NbVO5 (P4_2/m, no. 84) / r²SCAN / enthalpy of formation: -2.5 eV per atom